Calculated properties

Crystal & Symmetry & System & Functional & Remark & Result \\
\hline
ordered Ga$_{0.75}$Al$_{0.25}$P & P-43m, No. 215 & gallium-site calcium (Ca$_{Ga}$), an ordered alloy & r2SCAN with HSE06 band edges & this method missed its lab check & transition level above valence band (0/-1) 0.38 eV; transition level below conduction band (0/-1) 1.91 eV \\
gaseous Mn(NH2)(CO)3 & - & name: amidotricarbonylmanganese & ωB97M-V//ωB97X-D3(BJ) & not checked against measurements & vertical ionization energy 8.23 eV; vertical electron affinity 1.05 eV \\
hydroxylated monoclinic ZrO2(001), with 7.5 bridging OH per nm² & - & band of the O-H stretch of hydrogen-bonded OH bonded to two Zr (3 modes per cell) at the reacting site before the step O-H* + SiMe3(NMe2) → O-SiMe3* + HNMe2, 1.1 nm² cell & r2SCAN+rVV10 & such values missed their lab check in r2SCAN+rVV10 & harmonic wavenumber (intensity-weighted mean) 3542 cm-1; harmonic wavenumber with D in place of H 2578 cm-1 \\
•N≡Al2Ga dangling bond with an added H, near the interface of Si$_3$N$_4$ on polar-face Al$_{0.25}$Ga$_{0.75}$N & - & 1.0 Å into the Al0.25Ga0.75N from interface 2, the N face, (000-1), of Al0.25Ga0.75N against Si3N4 & DFT (r2SCAN) & one site in one model; a lower structure may be missing; not checked against measurements & binding energy (positive if bound) relative to interstitial H 5.8 Å into the Al0.25Ga0.75N (Fermi level at the VBM of Al0.25Ga0.75N) 1.30 eV; binding energy (positive if bound) relative to interstitial H 5.8 Å into the Al0.25Ga0.75N (Fermi level at mid-gap of Al0.25Ga0.75N) 2.26 eV; binding energy (positive if bound) relative to interstitial H 5.8 Å into the Al0.25Ga0.75N (Fermi level at the CBM of Al0.25Ga0.75N) 1.75 eV \\
Si$_3$N$_4$(0001) (beta phase) with surface concentrations of 6.0 × 10¹⁴ F/cm² and 6.0 × 10¹⁴ NH/cm² & - & ligand transfer F* + GeCl4 → Cl* + GeFCl3, which hands Cl to a top Si atom (originally bonded to 3 N and 1 F), 1.50 nm² cell & r2SCAN+rVV10 & - & Cl-Si distance at the transition state (a bond that the reaction forms) 2.36 Å; Ge-F distance at the transition state (a bond that the reaction forms) 1.91 Å; Ge-Cl distance at the transition state (a bond that the reaction breaks) 2.30 Å; F-Si distance at the transition state (a bond that the reaction breaks) 2.40 Å; lower bound on the transition state's imaginary frequency 133 cm-1 \\
a-In–Ga–Zn–O with cation ratio In:Ga:Zn = 1:3:6 & - & O atom (bonded to 2 Ga and 1 Zn; 3.48 Å from the defect) at interstitial H (charge -1; as a hydroxyl; nearest metals Zn at 2.3 Å, Zn at 2.4 Å, Ga at 2.6 Å, Zn at 2.6 Å and In at 3.0 Å) & DFT (r2SCAN) & such values missed their lab check; a learned potential made the glass; metals trap two of the electrons, and in HSE06 such forms are almost never as stable as charge +1; includes a lasting rearrangement of the glass; the sign means little, as η is near 1 & quadrupole coupling C_Q of ¹⁷O 4.09 MHz; field-gradient asymmetry η 0.99 \\
pristine (110) facet of Ta & - & ordered monolayer of the thiol C11H25NS (R-SH → RS* + ½ H2, R = 11-aminoundecyl) & optB88-vdW on rev-vdW-DF2 geometries & this kind of calculation missed its lab check & packing density with the lowest energy per molecule (out of 3.72, 4.35 and 5.21) 3.72 molecules/nm² \\
Al(CH3CH(CH2)CH3)2(Me-amd) adsorbed on Al/Cu-terminated θ-CuAl2(101) & - & Me-amd: N,N'-dimethylacetamidinate & rev-vdW-DF2 & this method missed its lab check on binding energies & harmonic free energy of adsorption at 10 Pa (200 °C) 0.02 eV; harmonic free energy of adsorption at 10 Pa (300 °C) 0.35 eV; harmonic free energy of adsorption at 10 Pa (400 °C) 0.67 eV \\
F at the Σ3 (112)[1-10] symmetric tilt grain boundary in fcc Al & - & substituting for Al, 1.28 solute atoms per nm² & DFT (r2SCAN) & - & shortest F-Al distance 1.85 Å; expansion normal to the boundary, relative to the clean one -0.03 Å \\
β-gallium sesquioxide & C2/m, No. 12 & gallium-site lithium neighboring gallium-site beryllium (Li$_{Ga}$–Be$_{Ga}$), charge 0, spin 1/2, on the Ga site with 4 O at a mean 1.84 Å and the Ga site with 4 O at a mean 1.84 Å, about C1 symmetry, nucleus: Be with 3 O at 1.61 to 1.65 Å, part of the defect, 3.09 Å from the atom with the most spin & hybrid DFT (HSE06) & - & principal ⁹Be hyperfine value (smallest in size) 0.50 MHz; principal ⁹Be hyperfine value (middle in size) 2.34 MHz; principal ⁹Be hyperfine value (largest in size) 2.89 MHz \\
carbon & Fd-3m, No. 227 & magnesium on a lattice site (Mg$_{C}$), neutral, 2 unpaired electrons & DFT (r2SCAN) & rough, as its spin state depends on the k-points; rough, as a distortion around the defect is nearly unstable; sensitive to a small gap between the defect's levels & stretching force constant between Mg and C (the nearest C) 25.7 eV/Å²; stretching force constant between Mg and C (the 2nd to 4th nearest C) 16.4 eV/Å² \\
platinum dialuminide & Fm-3m, No. 225 & Sn dissolved, rich limits set by the pure elements or spontaneous vacancies, ignoring other compounds & DFT (r2SCAN) & this method missed its lab check & equilibrium activation energy of diffusion by Al vacancies, from its most stable site (Pt-rich) 1.90 eV; equilibrium activation energy of diffusion by Al vacancies, from its most stable site (Al-rich) 4.18 eV \\
short-circuited Mo(110)/Hf$_{0.5}$Zr$_{0.5}$O$_2$(001)/Mo(110) capacitor with a polar Pca2_1 film & - & 8 cation planes thick, ordered alloy, bcc Mo strained to fit the film, single domain, polarization counted from cubic fluorite, with Ge in place of all the outermost cations at its top interface, polarized away from the top interface & PBEsol on r2SCAN+rVV10 geometries & not checked against measurements; an interface reacted; the film became distorted at an interface & out-of-plane electric field in the film (negative if it opposes the polarization) -6.5 MV/cm \\
pristine gold (111) substrate & - & Mo atom (in ClMoO2; bonded to 2 O and Cl, and to 3 Au of the surface) of the adsorbed product of the step MoO2Cl2 → MoO2Cl* + Cl*, coverage 0.86 per nm² & r2SCAN ΔSCF on r2SCAN+rVV10 geometries & its lab check passed, but had no case like this; the real surface's full reconstruction is left out; its calibration, in a metal, may not carry over; the product may have lower forms; less sure for a transition metal in a compound & core-level Mo 3d5/2 binding energy (from the Fermi level, calibrated to one measured line) 229.93 eV \\
unpassivated (0001) face of hexagonal La$_2$O$_3$ & - & ordered monolayer of the thiol C12H26S (R-SH → RS* + H*, R = dodecyl, H* on a surface anion), 4.99 molecules per nm², 2 per cell & rev-vdW-DF2 & not checked against measurements; includes a rearrangement of the surface & reaction energy per molecule (from the uncoated surface and the gas, negative if favourable) -1.59 eV; reaction energy per area (from the uncoated surface and the gas, negative if favourable) -7.9 eV/nm² \\
In_i at the a-SiO$_2$/a-InGaZnO$_4$ interface (model no. 2) & - & 3.7 Å into the amorphous SiO2 from interface 2, bonded to 4 O at charge +3, bonded to 1 O at charge +1 & hybrid DFT (HSE06) & one site in one model; includes a wider rearrangement of the stack; not converged with the cell's size; an unsure charge correction; this method missed its lab check; includes rebonding & mass-weighted displacement ΔQ between the charge states (+3/+1) 29.3 amu^½ Å \\
rhodium monosilicide & Pnma, No. 62 & free-standing (010) slab, 0.46 nm thick,, 3 atomic layers, 300 K, current along [001] & PBEsol + non-self-consistent spin-orbit coupling on rescaled r2SCAN geometries & not checked against measurements; functionals differ widely on its moments; run without spin, though it may be magnetic & ballistic conductance per width 2.69 G₀/nm; ballistic conductance per cross-sectional area 0.451 ×10¹⁵ S/m²; ratio to the bulk's ballistic conductance per area 1.91; ratio to the bulk's conductivity (at the same constant relaxation time) 1.35 \\
anatase TiO$_2$(001) hydroxylated to 4.7 terminal OH groups/nm² & - & C atom (in C8H24N4Ta; bonded to 3 H and N; one of 8 alike) of the adsorbed product of the step O-H* + Ta(NMe2)5 → O-Ta(NMe2)4* + HNMe2, coverage 0.78 per nm² & r2SCAN on r2SCAN+rVV10 geometries & the real surface's full reconstruction is left out; the product may have lower forms & Bader charge of C (ground state) 0.35 e; Bader charge of C (with the core hole, counting its charge) -0.75 e; adsorbate's gain of Bader electrons with the core hole (which overstates the charge transfer) 0.14; range of the initial-state C 1s shifts over the like atoms (highest less lowest) 0.51 eV \\
ordered AlSb$_{0.125}$As$_{0.875}$ & F-43m, No. 216 & interstitial titanium atom (Ti$_{i}$), an ordered alloy & hybrid DFT (HSE06) & a lower state may be missing; a further charge may be stable; this method missed its lab check & highest stable charge 2 e; lowest stable charge 0.00 e \\
pseudomorphic Si0.5Ge0.5 on Si(001) & - & Si atom (bonded to 4 Si at 2.35 to 2.63 Å; 2.1 Å from the defect's centre; 1.0 Å into the Si0.5Ge0.5 from the interface) at a Si vacancy (charge -2; 2.1 Å into the Si0.5Ge0.5 from the interface) in a stack & PBEsol ΔSCF on HSE06 geometries & atoms' shifts narrowly missed their lab check; one small model of the interface; the frozen core made Si's shifts 12% too large in test molecules & core-level Si 2p binding-energy shift (relative to the mean line inside the Si0.5Ge0.5 without the defect) -0.66 eV; initial-state part of the Si 2p shift (relative to the mean line inside the Si0.5Ge0.5 without the defect) -0.51 eV; final-state (screening) part of the Si 2p shift (relative to the mean line inside the Si0.5Ge0.5 without the defect) -0.15 eV \\
a-In–Ga–Zn–O with cation ratio In:Ga:Zn = 2:3:1 & - & O atom (neighbours Ga at 1.94 Å (which has 5 O), Ga at 1.95 Å (5 O), Ga at 2.15 Å (5 O), In at 2.18 Å (5 O); 2.49 Å from the defect) at an O vacancy (charge 0; the missing O was bonded to 1 In and 2 Ga; nearest metals Ga at 1.5 Å, Ga at 1.5 Å, In at 2.3 Å, Ga at 2.7 Å and Ga at 3.5 Å), 1 eV broadening, energy scale calibrated to ZnO's measured peak & r2SCAN with a full core hole & not checked against measurements; a learned potential made the glass & peak cross-section of the O K-edge absorption (1st of 2 peaks) 1.29 Mb; peak cross-section of the O K-edge absorption (2nd of 2 peaks) 0.91 Mb \\
orthorhombic perovskite lead(II) zirconate & Pbam, No. 55 & lead-site bismuth (Bi$_{Pb}$), on the 4h site with 8 O neighbours at a mean 2.73 Å & DFT (r2SCAN) & this charge state isn't settled & distance from the Bi atom to its nearest neighbour, O (charge +3) 2.25 Å; displacement of the Bi atom from the lattice site (charge +3) 0.61 Å; distance from the Bi atom to its nearest neighbour, O (charge +1) 2.21 Å; displacement of the Bi atom from the lattice site (charge +1) 0.22 Å; distance from the Bi atom to its nearest neighbour, O (charge -5) 3.07 Å; displacement of the Bi atom from the lattice site (charge -5) 0.98 Å \\
amorphous InZnO_x (In/Zn = 1/3) & - & O atom (of those within 4 Å) whose 1s level changes most at an O vacancy (charge +2) & r2SCAN with half a core hole & such values missed their lab check; a learned potential made the glass; some sites include a lasting rearrangement of the glass & onset of the O K-edge absorption (where the cross-section reaches 0.25 Mb, with 1 eV broadening, calibrated to ZnO's measured peak, mean over the 8 sites where it's bonded to 4 Zn) 531.39 eV; centroid of the O K-edge absorption (over 528 to 548 eV, with 1 eV broadening, calibrated to ZnO's measured peak, mean over 34 sites) 538.57 eV; centroid of the O K-edge absorption (over 528 to 548 eV, with 1 eV broadening, calibrated to ZnO's measured peak, lowest of 34 sites) 537.48 eV; centroid of the O K-edge absorption (over 528 to 548 eV, with 1 eV broadening, calibrated to ZnO's measured peak, highest of 34 sites) 539.25 eV; scatter (1σ) of the centroid of the O K-edge absorption (over 34 sites) 0.36 eV; centroid of the O K-edge absorption (over 528 to 548 eV, with 1 eV broadening, calibrated to ZnO's measured peak, mean over the 8 sites where it's bonded to 2 In and 2 Zn) 538.33 eV \\
product-side complex on the gas-phase silylation pathway from HfF$_4$ + SiHCl$_3$ to Hf(SiCl$_3$)F$_3$ + HF & - & singlet & PW6B95-D3(BJ)//ωB97X-D3(BJ) & not checked against measurements & enthalpy at 298 K relative to the separated reactants 148.7 kJ/mol \\
transition state for H diffusion into the ferromagnetic Co(0001) surface & - & the most weakly bound atom of an adsorbed layer of 14.7 H atoms/nm² (7 per cell), with the others left on the surface, between its most stable site up to 2.15 Å deep and that 2.15 to 4.3 Å deep & rev-vdW-DF2 & - & vibrational frequency of H in the fixed host (lower of two modes across the path) 1506 cm⁻¹; vibrational frequency of H in the fixed host (higher of two modes across the path) 1699 cm⁻¹ \\
Y_Hf point defect close to the interface of amorphous HfO$_2$ on amorphous SiO$_2$ & - & 0.1 Å into the amorphous HfO2 from interface 2, at a site bonded to 7 O, Fermi level at the VBM of amorphous HfO2, against hcp Y and hcp Hf & HISS & one site in one model; a hybrid's energy for a metal is a doubtful reference; not checked against measurements & formation energy (charge -1) 3.37 eV \\
gas-phase dissociative ionization e⁻ + LaCp2H → LaCp2⁺ + H + 2 e⁻ & - & - & r2SCAN-D4//ωB97X-D3(BJ) & not checked against measurements & thermochemical threshold energy at 0 K 7.48 eV \\
titanium disilicide & Cmcm, No. 63 & silicon-site gallium (Ga$_{Si}$), the lowest of the inequivalent sites & optB86b-vdW on r2SCAN geometries & not checked against measurements & solution energy (against bulk Ga and bulk Si) 0.05 eV \\
a-In–Ga–Zn–O with cation ratio In:Ga:Zn = 3:1:2 & - & In atom (bonded to 5 O; to 6 O without the defect; 2.56 Å from the defect) at an O vacancy (charge +2; the missing O was bonded to 2 In and 1 Zn; nearest metals Zn at 2.2 Å, In at 2.6 Å, In at 2.6 Å, Zn at 2.9 Å and In at 3.1 Å) & LAK on r2SCAN geometries & such values missed their lab check, which had only other elements; a learned potential made the glass & quadrupole coupling C_Q of ¹¹⁵In -242 MHz \\
InGaZnO4 & P2/m & interstitial O next to interstitial O, with its cations ordered, net spin 1 μB at charge +1 and 0 μB at charge 0 & HISS + one-dimensional multiphonon theory with HSE06 coupling & one charge is never the lowest (negative U); the pair isn't bound at some charges; one vibration describes it poorly; the carrier changes its orbital on the way; from an extrapolated curve; such values missed their lab check badly, and real capture can be far faster & direct multiphonon capture cross-section at 300 K (hole capture at charge 0) 2.1e-15 cm² \\
diindium trioxide & Ia-3, No. 206 & bixbyite-type structure, in shear on (011) along [100], other stresses relaxed & DFT (r2SCAN) & - & true shear stress (at 1.4% shear strain) 0.92 GPa; true shear stress (at 3.5% shear strain) 2.28 GPa; true shear stress (at 7% shear strain) 4.52 GPa; true shear stress (at 10.5% shear strain) 6.70 GPa; true shear stress (at 14% shear strain) 8.77 GPa; true shear stress (at 17.5% shear strain) 10.6 GPa \\
IrF6 adsorbed on Si-terminated IrSi(011) (axes b < a < c) precovered with 7.6 Cl per nm² & - & 1.57 nm² cell & rev-vdW-DF2 & - & shortest bond from adsorbate F to surface Si 1.69 Å; shortest bond from adsorbate F to surface Ir 2.36 Å; longest Ir-F bond length within the adsorbate 2.20 Å \\